Calculated properties

* ScTiN (space group F-43m): r²SCAN average volume per atom 14.2 Å³ per atom
* MgMoB4 (space group Immm): r²SCAN average volume per atom 8.8 Å³ per atom